Computed values

- RbMgBO3 [No. 194], Zn substitutional on B, 1-in-6 replacement: TPSS (remark: doubtful: it includes the strain energy of another functional's geometry) substitution energy 4.82 eV